Simulation summary

Mo1 Nb2 Zn1 in P4/mmm, hafnium dopant on a niobium site (Hf_Nb), 1 in 16
functional: DFT (PBEsol)
mean density of states in a window of roughly ±0.4 eV centred on EF: 0.565 states/eV per atom

Mn1 Rh3 Zr4 (110) in P4/mmm, 4.6 Å film
functional: r2SCAN meta-GGA
remark: doubtful
mean density of states in a window of roughly ±0.2 eV centred on EF: 0.893 states/eV per atom

Ca1 Mn4 Si4 Zr1 in P4/mmm, hafnium dopant on a zirconium site (Hf_Zr), 1 in 4
functional: HSE06 hybrid DFT
remark: doubtful: it includes the strain energy of another functional's geometry
energy of substitution: 0.50 eV

Ni1 Ti3 in Imm2
functional: DFT (PBEsol)
mean density of states in a window of roughly ±0.4 eV centred on EF: 1.182 states/eV per atom

Hf1 P2 S6 in Fdd2, arsenic dopant on a phosphorus site (As_P), 1 in 8
functional: HSE06 hybrid DFT
remark: doubtful: it includes the strain energy of another functional's geometry
energy of substitution: 1.04 eV

Ag1 Au1 Pd1 Y1 (100) in I-4m2, 8.3 Å film
functional: SevenNet-0 (machine-learned potential)
surface energy per unit area: 0.88 J/m^2

La3Ir2 in R-3
functional: optB88-vdW
mean density of states in a window of roughly ±0.4 eV centred on EF: 0.816 states/eV per atom

BaMg2AgZn in I4mm, (100) surface, 4.6 Å film
functional: r2SCAN+SOC
remark: doubtful
mean density of states in a window of roughly ±0.2 eV centred on EF: 0.574 states/eV per atom

Co2 Fe1 Ni2 Pt3 (110) in P4mm, 7.6 Å film
functional: r2SCAN meta-GGA
mean density of states in a window of roughly ±0.2 eV centred on EF: 0.850 states/eV per atom
degree of spin polarisation around EF: -52.36 %
largest local magnetic moment (spin contribution): 3.278 μB

Al1 Au2 Ti1 in Fm-3m
functional: EAM (force field)
atomic volume: 17.9 A^3/atom

Co3 Ga4 (0001) in R-3m, 6.4 Å film
functional: DFT (PBEsol)
work function Φ: 4.59 eV

Co3Ga in I4/mmm, (100) surface, 7.2 Å film
functional: r2SCAN meta-GGA
work function Φ: 4.36 eV

Ag1 Br2 Ga1 I2 in P1, neutral silver-on-iodine antisite defect (Ag_I) (site 2 of 2), 30-atom cell, from the pure elements
functional: r2SCAN+rVV10
formation enthalpy: 2.01 eV

Hf2Ni12P7 in P-6, Zr substituting for Hf (18-fold site), 1 in 4
functional: r2SCAN meta-GGA
mean density of states in a window of roughly ±0.4 eV centred on EF: 0.446 states/eV per atom

CdHgSnSiP4 in Ama2
functional: mBJ
calculated VBM–CBM gap: 0.00 eV

O4 Pt1 Sn1 in P2/m, antimony dopant on a tin site (Sb_Sn), 1 in 4
functional: SCAN+rVV10
remark: doubtful: it includes the strain energy of another functional's geometry
energy of substitution: 1.36 eV

Mg2Ag3In in P-3m1, (11-20) surface, 9.4 Å film
functional: HSE06 hybrid DFT
calculated VBM–CBM gap: 0.00 eV

B2 Ta3, thin (101)-oriented layer, about 9 Å thick, with Hf for the outermost Ta
functional: r2SCAN meta-GGA
mean density of states in a window of roughly ±0.2 eV centred on EF: 0.462 states/eV per atom

As1 Cl1 Te1 in P3m1, isolated sheet, 3 layers
functional: HSE06+D3(BJ)
calculated VBM–CBM gap: 0.00 eV

Ti3 W4 (0001) in R-3m, 6.3 Å film
functional: HSE12s
mean density of states in a window of roughly ±0.2 eV centred on EF: 0.970 states/eV per atom

Ba2 Bi1 Ca1 O6 in R-3, neutral vacant barium site (Va_Ba), 30-atom cell, from the pure elements
functional: HSE06 hybrid DFT
remark: doubtful: it includes the strain energy of another functional's geometry
formation enthalpy: 11.19 eV

Ga2 La1 Y1 in P4/mmm
functional: HSE06 hybrid DFT
mean density of states in a window of roughly ±0.4 eV centred on EF: 0.393 states/eV per atom

Fe2GaAl in Pm-3m
functional: r2SCAN meta-GGA
unit cell dimension a: 5.868 Å

ordered FeGa0.2Al0.8 in P4/mmm
functional: r2SCAN meta-GGA
remark: doubtful: it relaxed to a cell whose proportions differ from the given one's by over 8%; without LO-TO splitting
top zone-centre optical mode: 392 1/cm

Ba2Zn4Ga3Si in P-4m2, neutral Ga vacancy (4-fold site), 30-atom cell
functional: r2SCAN meta-GGA
average outward relaxation of the first-neighbor shell around the defect: 0.077 Å
largest atomic shift in the host crystal: 0.283 Å

Al6 As3 Ga12 N13 O2 in P31m, middle pair
functional: r2SCAN+D4
mean density of states in a window of roughly ±0.4 eV centred on EF: 0.099 states/eV per atom

Ba3 O9 Pb1 Ti2 in P-3m1, nitrogen dopant on an oxygen site (N_O) (next to 2 Ti), 1 in 18
functional: DFT (PBEsol)
net μ_spin per cell: 1 μB
largest local magnetic moment (spin contribution): 0.618 μB

C2 P1 Sb1 Ti4 in P-6m2, tin dopant on an antimony site (Sn_Sb), 1 in 4
functional: HSE06 hybrid DFT
remark: doubtful: it includes the strain energy of another functional's geometry
energy of substitution: -0.27 eV

Fe1 Nb3 Zr2 in R-3m, molybdenum dopant on an iron site (Mo_Fe), 1 in 4
functional: mBEEF
mean density of states in a window of roughly ±0.4 eV centred on EF: 0.975 states/eV per atom

Nb5WC3 in P3m1
functional: r2SCAN meta-GGA
mean density of states in a window of roughly ±0.4 eV centred on EF: 0.391 states/eV per atom

α-NaAlH4 (101), 13.5 Å film
functional: r2SCAN+D3(BJ)-ATM
electron affinity: 0.69 eV

Rb2Au2SeTe in Amm2, (010) surface, 10.5 Å film
functional: HSEsol
remark: doubtful: the cells may differ in a second way, such as a distortion that only some of them made, so their differences needn't come from the stated change
calculated VBM–CBM gap: 2.39 eV